Computed values

We ran r²SCAN ΔSCF on an O atom (neighbours Ga at 1.92 Å (which has 5 O), Zn at 1.95 Å (4 O), Zn at 2.02 Å (4 O), Zn at 2.15 Å (5 O)) in amorphous Ga-Zn oxide (Ga:Zn = 1:5) (defect-free, quenched sample 1) (remark: not checked against measurements; a learned potential made the glass) and found that its ΔBE(O 1s) relative to the O mean in the defect-free film is 0.13 eV. When an O atom (neighbours Ga at 1.91 Å (which has 5 O), Ga at 1.91 Å (5 O), In at 2.20 Å (5 O); 3.59 Å from the defect) at an O vacancy holding one H (charge -1; as H on metal; the missing O was bonded to 2 In and 1 Ga; nearest metals Zn at 1.5 Å, In at 1.9 Å, Zn at 2.1 Å, Zn at 2.6 Å and Ga at 3.0 Å) in amorphous InGaZnO4 (cooled at 270 K/ps) is calculated with r²SCAN ΔSCF (remark: not checked against measurements; a learned potential made the glass; metals trap two of the electrons, and in HSE06 such forms are almost never as stable as charge +1; includes a lasting rearrangement of the glass; without the cell's charged background, about 0.2 eV higher per unit of positive charge), the ΔBE(O 1s) relative to the O mean in the defect-free film is -0.24 eV. When an O atom (bonded to 1 Zr at 1.90 Å and 1 W at 1.91 Å with an angle of 142°; 1.7 Å into the orthorhombic Hf0.5Zr0.5O2 from the electrode's outer plane that the polarization points away from) in a stack of orthorhombic-phase Hf0.5Zr0.5O2 layer contacted on both sides by tungsten (001) is calculated with r²SCAN ΔSCF (remark: atoms' shifts narrowly missed their lab check; one small model of the interface; the shift's zero is unsure by a few tenths of an eV), the O 1s binding energy shift with respect to the average peak position in orthorhombic Hf0.5Zr0.5O2 at 3–5.5 Å from the metal is -0.30 eV. We ran RPBE ΔSCF on r²SCAN+rVV10 geometries on an O atom (bonded to C, and to Si and Ti of the surface) of intact adsorbed acetone on pristine C54 TiSi2(001) (surface concentration Γ = 0.64 nm⁻²) (remark: not checked against measurements; the thin slab distorts; the surface is metastable, as it has a lower form) and found that its core-level O 1s binding-energy shift (relative to O bonded to C in gaseous acetone, after adding the adsorbate-free surface's work function) is -2.38 eV. We ran HSE06 ΔSCF on r²SCAN geometries on Ge on Ga's site next to a vacancy of Ga in β-Ga2O3 [C2/m] (charge -2, on the Ga site with 4 O at 1.84 to 1.87 Å, atom: O with 3 Ga at 1.89 to 1.94 Å, 2.0 Å from the defect) (remark: such values missed their lab check) and found that its O 1s core-level shift relative to the same site in the perfect crystal is -1.96 eV and its ΔE_B(O 1s) relative to the perfect-crystal O site average is -1.86 eV. We ran PBEsol ΔSCF on HSE06 geometries on an O atom (bonded to 3 Al at 1.73 to 1.91 Å; 2.2 Å from the defect's centre; 5.2 Å into the amorphous Al2O3 from the interface) at an O vacancy (charge 0; 4.4 Å into the amorphous Al2O3 from the interface) in a stack of Al2O3 on SiO2 (both amorphous) (remark: atoms' shifts narrowly missed their lab check; one small model of the interface; includes a wider rearrangement of the stack; atoms move off their sites) and found that its oxygen 1s binding energy minus its average over the interior of the amorphous Al2O3 lacking the defect is -0.70 eV, its O 1s binding energy shift due to initial-state effects, relative to the line averaged over the interior of the amorphous Al2O3 before the defect is introduced is -0.44 eV and its O 1s final-state shift, referenced to the mean peak position in the interior of the pristine amorphous Al2O3 is -0.26 eV. We ran HSE06 ΔSCF on r²SCAN geometries on B on Be's site in wurtzite BeO [P63mc] (charge +1, atom: O with 1 B at 1.51 Å and 3 Be at 1.73 Å, 1.5 Å from the defect) (remark: such values missed their lab check) and found that its change in oxygen 1s binding energy from its perfect-crystal value is 1.55 eV. We ran HSE06 ΔSCF on an O atom (bonded to 1 Si at 1.69 Å and 2 Sn at 2.05 to 2.08 Å; 0.7 Å into the rutile SnO2 from the interface) in a stack of amorphous SiO2 on rutile SnO2(101) (remark: atoms' shifts narrowly missed their lab check; one small model of the interface) and found that its core-level O 1s binding-energy shift (relative to the mean line inside the rutile SnO2) is 1.08 eV.